DFT results

MnSn4 [I4/mmm], (001) surface by r2SCAN (remark: on (001), next to Sn) → dissociation barrier of adsorbed H2O (r2SCAN) 0.97 eV, kinetic barrier to dissociative adsorption of H2O gas with the r2SCAN meta-GGA 0.84 eV, energy of the H2O dissociation transition state with the r2SCAN functional 0.839 eV
HoTe6Tl9 [I4/m], (130) slab by r²SCAN+rVV10 (remark: perhaps lowered by a distortion) → surface energy per unit area 0.36 J/m2
BiLa3S6 [R-3] by the study of doping limits (r²SCAN, against HSE06's band edges) → n-type doping limit below the CBM 1.34 eV
CdInPS [R3m], (01-18) slab by HSE06, as a correction to r²SCAN+rVV10 → HSE06 depth of the valence band maximum below the vacuum level 5.89 eV, hybrid-functional (HSE06) electron affinity at the most stable facet 4.20 eV
ottemannite S3Sn2 by HSE06+D3 → ΔE_f -0.52 eV per atom; vs measured: formation enthalpy = -63 kcal/mol (298 K)
CsN2V [Fd-3m] by r2SCAN → magnetization M 0.00 μB/atom
CLaRu2Si [Cmcm], (112) slab by r2SCAN → surface energy per unit area 1.47 J/m2
BaMg2O3 [Immm], (105) slab by r2SCAN → surface energy per unit area 1.12 J/m2
Ni4Cu5 [P-3m1] by r²SCAN+rVV10 → ΔE_f 0.01 eV per atom
zinc-blende CdTe by r²SCAN+rVV10 → elongation of the equilibrium crystal shape 1, flatness of the equilibrium crystal shape 1, area-weighted mean surface energy from the Wulff construction 0.379 J/m2, energy of formation of a 5 nm nanocrystal -0.410 eV per atom, ECS sphericity 0.92
Ca4FeO6 [R-3c], (12-32) slab by r2SCAN → surface energy per unit area 1.03 J/m2
I2PY2 [R-3m] by r²SCAN+rVV10 → magnetization M 0.00 μB/atom
CaMg4Zn2 [I4/mmm] by r2SCAN → ΔE_f -0.02 eV per atom
PdSe2 [Pa-3], (100) surface by r2SCAN → meta-GGA (r2SCAN) adsorption energy for *H 0.41 eV, meta-GGA (r2SCAN) adsorption energy for *S 0.93 eV, difference in adsorption energies (H minus S) at the r²SCAN level -0.53 eV
S2Sc4Se [Cmcm], (001) slab by r²SCAN+rVV10 → surface energy per unit area 1.05 J/m2
NaTl-type CdLi by r2SCAN → G-modulus 18 GPa, Young's modulus E 47 GPa